DFT results

UBC (uranium boron carbide) (space group #63), ε_biax = +0.8% in the (001) plane by r²SCAN -> N(E) within ~0.2 eV of E_F 1.141 states/eV per atom, E(ε) − E(0) 2.297 meV per atom, mean in-plane stress (negative in compression) 3.618 GPa